Calculated properties

When Fe5Pt2Ni3 (P2/m) is calculated with PET-OMat-S (machine-learned potential), the compression modulus is 173 GPa.